DFT results

Task: estimate the harmonic transition-state theory on RPBE//rev-vdW-DF2 result for the reaction NH2NH* → NH2N* + H* on W(110).
Answer: log₁₀ of the forward rate constant kf (s⁻¹) at 200 °C 3.3, log₁₀ of the forward rate constant kf (s⁻¹) at 300 °C 5.1, log₁₀ of the forward rate constant kf (s⁻¹) at 400 °C 6.4 and common logarithm of the rate constant of the back reaction in s⁻¹ per site, at 300 °C and unit coverages -1.8

Q: What does hybrid DFT (HSE06) give for the P_i defect in zinc-blende gallium arsenide (in the lowest-energy configuration along its migration path) (remark: the same calculation in r2SCAN missed its lab check)?
A: The Ω_rel for q = -1 with EF at the valence-band maximum is 23.9 Å3 and the defect relaxation volume in charge state -1 at EF = E_CBM is 5.2 Å3.

Q: What does PBEsol ΔSCF on r²SCAN+rVV10 geometries give for a Zr atom (bonded to 4 N, and to 2 Ir of the surface) of intact adsorbed Zr(NMe2)4 on Ir(111) (clean surface) (θ = 0.98 nm⁻²) (remark: its lab check passed, but had no case like this; its calibration, in a metal, may not carry over; less sure for a transition metal in a compound)?
A: The Zr 3d5/2 core-level binding energy relative to EF (calibrated against one experimental peak) is 179.82 eV.

Q: What does LAK with a full core hole on r²SCAN geometries give for an O atom (neighbours In at 2.05 Å (which has 6 O), In at 2.12 Å (5 O), In at 2.13 Å (6 O)) in InGaZnO4 in the amorphous phase (melt-quench model no. 6, without defects, 1 eV smearing, energy calibration from the experimental ZnO peak position) (remark: such values missed their lab check; a learned potential made the glass)?
A: The photon energy at which the O K-edge absorption cross section first reaches 0.25 Mb is 531.26 eV, the centroid energy of the O K-edge absorption spectrum between 528 and 548 eV is 538.34 eV, the energy of the 1st of 4 peaks in the oxygen K-edge X-ray absorption spectrum is 532.6 eV, the O K-edge photoabsorption peak location (no. 2 of 4) is 534.7 eV, the O K-edge XANES peak position (peak 3 of 4) is 538.4 eV and the 4th peak energy in O K-XANES (of 4 peaks) is 546.7 eV.

Q: What does HISS give for the Mn_Zn defect in zincite (zinc oxide) (total magnetic moment 4 μB for q = +1 and 5 μB for q = 0) (remark: such barriers missed their lab check, and real ones can be far lower)?
A: The electron capture barrier Eb (classical, CCD, initial charge state q = +1) is 0.11 eV, the activation barrier for capture of an electron at charge +1, Marcus model is 0.13 eV and the Marcus barrier for hole capture in charge state 0 is 0.00 eV.

Q: What does optB88-vdW//rev-vdW-DF2 give for Al(C2H5) adsorbed on Al/Ir-terminated IrAl(110) (remark: the same calculation in rev-vdW-DF2 missed its lab check)?
A: The energy of formation from Al(s), CH4(g) and H2(g) is -0.64 eV.

Q: What does PBEsol ΔSCF on r²SCAN+rVV10 geometries give for a surface O atom (bonded to H and 2 Al; donating an H bond to O; 2.5 Å below the adsorbate-free surface's top heavy atom) beside intact adsorbed SiF4 on Al2O3 (amorphous, 7.2 surface OH per nm²) (θ = 0.90 nm⁻²) (remark: its lab check passed, but had no case like this; one small patch, and a learned potential made the glass; the surface is metastable, as it has a lower form; a bond of the surface opens)?
A: The O 1s BE (vs. E_vac of the adsorbate-free surface, one-point calibration to experiment) is 538.09 eV and the O 1s chemical shift referenced to the substrate's own O 1s line is 2.05 eV.

Q: What does r²SCAN-D4//ωB97X-D3(BJ) give for the gas-phase electron–SnCl2I2 collision process yielding the SnCl2I⁺ fragment ion, a neutral I atom and 2 free electrons (remark: not checked against measurements)?
A: The minimum energy thermochemically required for the reaction at 0 K is 10.64 eV.

Q: What does PBEsol ΔSCF on r²SCAN+rVV10 geometries give for a surface Cu atom (bonded to 9 Cu, and to Si of the adsorbate; level with the adsorbate-free surface's top heavy atom; Cu-Cu 2.48 to 2.61 Å, Cu-adsorbate Si 2.27 Å; one of 2 alike) beside intact adsorbed SiCl2 on Cu(111) (clean surface) (θ = 1.14 nm⁻²) (remark: its lab check passed, but had no case like this; at best metastable, as a reacted form is lower)?
A: The Cu 2p3/2 core-level binding energy relative to EF (calibrated against one experimental peak) is 933.14 eV and the Cu 2p3/2 chemical shift referenced to the substrate's own Cu 2p3/2 line is 0.33 eV.

Task: estimate the LAK ΔSCF on r²SCAN geometries result for an O atom (of a hydroxyl; neighbours Zn at 2.01 Å (which has 4 O), Zn at 2.12 Å (4 O), In at 2.14 Å (5 O); H at 1.011 Å; 1.01 Å from the defect) at interstitial H (charge +1; as a hydroxyl; nearest metals Zn at 2.3 Å, Zn at 2.4 Å, Zn at 2.4 Å, In at 2.5 Å and Zn at 2.6 Å) in non-crystalline In–Ga–Zn oxide with [In]:[Ga]:[Zn] = 1:1:4 (remark: a learned potential made the glass; includes a lasting rearrangement of the glass; without the cell's charged background, about 0.2 eV higher per unit of positive charge).
Answer: ΔBE(O 1s) relative to the O mean in the defect-free film 1.57 eV

Task: estimate the DFT (PBEsol) result for the Nb_Ni defect in B2 nickel monoaluminide (remark: not checked against measurements).
Answer: Ω_rel 11.6 Å3, biaxial strain coefficient of the formation energy, (001) plane, tensile strain positive -87 meV/% and formation energy change per unit tensile strain under [100] uniaxial stress -26 meV/%

Q: What does ωB97M-V/SMD//B3LYP-D4 give for Ge-Ge bond breaking by HF in aqueous germanium etching (cluster model Ge(GeH3)2(OH)-GeH3) (1 M etchant, +3 explicit H2O, direct reaction, no adduct formed) (remark: this method missed its lab check)?
A: The ΔEel(separated reactants → reactant complex) is -36.9 kJ mol⁻¹, the electronic energy of the first transition state relative to the separated reactants (Ge-F forms, Ge-Ge breaks and 2 H transfers) is 80.3 kJ/mol, the electronic energy of the intermediate (bond cleaved, new group on the center) relative to the separated reactants is 78.7 kJ mol⁻¹, the second-step (H transfer) transition-state electronic energy relative to the reactants at infinite separation is 80.1 kJ mol⁻¹ and the electronic energy of the product complex relative to the isolated reactants is -49.2 kJ mol⁻¹.

Task: estimate the B2GP-PLYP-D3(BJ)//ωB97X-D3(BJ) result for the loss of Cl⁻ from RhOCl on gas-phase electron attachment to leave neutral RhO (remark: not checked against measurements).
Answer: minimum energy thermochemically required for the reaction at 0 K -0.25 eV

Task: estimate the optB86b-vdW on r²SCAN geometries result for the Pt_i defect in TaSi2 (tantalum disilicide) [No. 180] (remark: not checked against measurements).
Answer: dissolution energy of Pt, referenced to bulk Pt 2.59 eV

Task: estimate the HSE06 on r²SCAN geometries result for an added Rh atom in a-HfO2 (charge q = +2, EF − E_VBM = Eg/2, mean of the per-cell minimum-energy sites) (remark: not checked against measurements; a learned potential made the glass; the glass settled further in some cells).
Answer: solution energy with a gas-phase Rh atom as reference -2.43 eV

Task: estimate the r²SCAN-D4/SMD//B3LYP-D4 result for the aqueous cleavage of the Si-Si bond of SiH(OH)-SiH2 in the ring SiH(OH)(SiH2)3 (a cluster model of amorphous silicon) by OH⁻ (3 additional explicit water molecules, 1 M etchant, associative mechanism) (remark: this method missed its lab check; the change with temperature is unreliable).
Answer: log10 of the reaction rate per bond in 1/s from the Eyring equation at 80 °C with 1 M etchant 4.8

Task: estimate the DFT (PBEsol) result for the band of the Si-Si stretch of SiH3 bonded to Si (mixed with the motion of the slab's own bonds; one mode per cell) at the reacting site after the step SiH4(g) → SiH3* + H* (at two neighbouring top atoms (bare Si and bare Si)) on otherwise H-terminated Si(111) (cell covering 1.2 square nanometres) (remark: not checked against measurements; the product may have lower forms).
Answer: infrared intensity I⊥ (per cell, field perpendicular to the surface plane) 0.2 km/mol

Q: What does optB88-vdW//r²SCAN+rVV10 give for the reaction Ru(EtCp)(NC4H4) → C11H12NRu* + H* (by C-H scission; Ru(EtCp)(NC4H4) = (ethylcyclopentadienyl)(pyrrolyl)ruthenium) on bare Ru(0001) slab (cell footprint 1.01 nm²) (remark: not checked against measurements)?
A: The reaction energy from the separated reactants to the adsorbed products is -3.49 eV.

Q: What does r²SCAN-D4//PBE0-D3(BJ) give for the gas-phase reaction HfCl4(C2H4) → HfCl4 + C2H4 (remark: not checked against measurements)?
A: The bond dissociation energy at 298 K (as an enthalpy) is 15.3 kJ mol⁻¹.

Task: estimate the HSE06 (partly with r²SCAN force constants) + T-matrix and Boltzmann transport result for the Mg_Ga defect in beta-gallium oxide (octahedrally coordinated Ga site, q = -1, defect density 1e20 cm⁻³, without phonon-carrier scattering) (remark: the same calculation in r2SCAN missed its lab check on dopants that give free carriers; the longest shear waves are probably too slow).
Answer: average mass-only phonon-defect scattering rate at 1 THz 0.032 ns⁻¹

Task: estimate the r²SCAN+rVV10 with PBEsol's Born charges and ε∞ result for perovskite-structured LaScO3 (single-domain P21/m film, (001) orientation, biaxial strain of +1%, a ≤ b in pseudocubic notation, fixed cell at 0 K) (remark: not checked against measurements).
Answer: large-signal out-of-plane permittivity over ±1 MV/cm 28.7, electric-field-induced polarisation normal to the film plane at 1 MV/cm 2.45 μC cm⁻² and volumetric energy storage density (ESD) at 1 MV/cm applied across the film thickness 1.22 J/cm³

Task: estimate the HSE06 on r²SCAN+rVV10 geometries result for a 3-layer stack of GaS in AbbA CaaC AccA stacking (sites lettered from the bottom, anions in capitals) (remark: not checked against measurements).
Answer: calculated band gap 2.65 eV

Q: What does transition-state theory on ωB97M-V//r²SCAN+rVV10 give for the reaction O-H* + SiMe3(NEt2) → O-SiMe3* + HNEt2 (SiMe3(NEt2) = (diethylamino)trimethylsilane) on amorphous HfO2 with 6.7 OH per nm² (1.19 nm² cell, gas at 10 Pa) (remark: r2SCAN+rVV10 missed its lab check on sticking probabilities; one patch of a glass that a learned potential made; the saddle covers only part of the step)?
A: The log10 of the net rate per site in s⁻¹ at 150 °C, ignoring competing reactions is -1.8, the log10 of the net rate per site in s⁻¹ at 250 °C, ignoring competing reactions is -2.2, the log10 of the net rate per site in s⁻¹ at 350 °C, ignoring competing reactions is -2.5 and the log10 of the net rate per site in s⁻¹ at 450 °C, ignoring competing reactions is -2.7.

Q: What does r²SCAN+rVV10 give for an isolated S atom on suspended monolayer h-BN with one N monovacancy (relaxed defect has out-of-plane asymmetry, one face labeled upper, at the transition state for passing through it)?
A: The net magnetic moment is 1 μB.

Task: estimate the DFT (r2SCAN) result for Al [Fm-3m] (under a constant hydrostatic pressure of 8 GPa, in tension along [100], other stresses relaxed, stress and strain counted from the hydrostatic state) (remark: past the first instability in r2SCAN).
Answer: transverse strain ε⊥ orthogonal to [010] and the load under an applied tensile strain of 17.5% -3.6 %, transverse strain ε⊥ orthogonal to [010] and the load under an applied tensile strain of 20% -3.9 %, transverse strain ε⊥ orthogonal to [010] and the load under an applied tensile strain of 22.5% -4.1 %, transverse strain ε⊥ orthogonal to [010] and the load under an applied tensile strain of 25% -4.3 %, transverse strain ε⊥ orthogonal to [010] and the load under an applied tensile strain of 27.5% -4.5 % and transverse strain ε⊥ orthogonal to [010] and the load under an applied tensile strain of 30% -4.7 %

Q: What does harmonic transition-state theory on optB88-vdW//rev-vdW-DF2 give for *MoO(OH)Cl2 → *MoOCl2 + *OH on the Si-terminated (112) facet of tetragonal-phase MoSi2 (remark: the same calculation in rev-vdW-DF2 missed its lab check on barriers)?
A: The log₁₀ of the forward rate constant kf (s⁻¹) at 200 °C is 11.8, the log₁₀ of the forward rate constant kf (s⁻¹) at 300 °C is 12.0, the log₁₀ of the forward rate constant kf (s⁻¹) at 400 °C is 12.1 and the common logarithm of the rate constant of the back reaction in s⁻¹ per site, at 300 °C and unit coverages is 6.1.

Task: estimate the hybrid DFT (HSE06) result for Zr5Pb3Si [P63/mcm] (r2SCAN structure).
Answer: areal ballistic conductance for transport normal to the (0001) plane 0.393 ×10¹⁵ S/m², areal ballistic conductance for transport normal to the (10-10) plane 0.263 ×10¹⁵ S/m², areal ballistic conductance for transport normal to the (11-20) plane 0.269 ×10¹⁵ S/m² and areal ballistic conductance for transport normal to the (10-11) plane 0.368 ×10¹⁵ S/m²

Q: What does ωB97M-V//ωB97X-D3(BJ) give for the Cl⁻ + Hf(NH3)⁺ ion-pair channel of gas-phase HfCl(NH3) under electron impact (remark: not checked against measurements)?
A: The minimum energy thermochemically required for the reaction at 0 K is 7.22 eV.

Q: What does r²SCAN+rVV10 give for a 4-layer stack of InSe in AbbA BccB CbbC BaaB stacking (stacking sequence read from the bottom up, capital letters denote anions)?
A: The interlayer gap d between layers 1 and 2 from the bottom, measured between facing atomic planes is 3.120 Å, the interlayer gap d between layers 2 and 3 from the bottom, measured between facing atomic planes is 3.161 Å and the interlayer gap d between layers 3 and 4 from the bottom, measured between facing atomic planes is 3.120 Å.

Q: What does ωB97M-V//ωB97X-D3(BJ) give for gaseous SiH3(iBu) (name: isobutylsilane) (remark: not checked against measurements)?
A: The vertical ionization energy is 10.55 eV and the first adiabatic ionization energy is 9.51 eV.

Q: What does DFT (LDA) give for bilayer α-In2Se3 (tetrahedral sides facing each other) sliding from AcBbA BcCaB to AcBbA CaAbC stacking (at 1 GPa vertical pressure, sites listed from the bottom up, capitals for anions) (remark: not checked against measurements; a layer's own planes slip at some shifts, so it may keep its form only by symmetry)?
A: The in-plane lattice parameter a constrained to the monolayer value is 3.982 Å, the change in the electrostatic potential offset (upper vacuum plateau minus lower) is 36.0 mV, the switchable 2D polarization (half the absolute change in out-of-plane dipole moment per unit area) is 0.159 pC/m and the peak interlayer shear stress τ_max is 549 MPa.

Q: What does r²SCAN + T-matrix and Boltzmann transport give for the As_N defect in hexagonal gallium nitride (q = +1, S = 1/2, no electron-phonon scattering, defect density 1e20 cm⁻³, orientational average) (remark: this method missed its lab check on dopants that give free carriers; the defect's scattering is probably a little low; leaves out scattering by the defect's spin or reorientation; rough, as its electronic state depends on the k-points; sensitive to a small gap between the defect's levels)?
A: The κ_lat at room temperature with the defect modeled as a pure force-constant perturbation is 101 W m⁻¹ K⁻¹.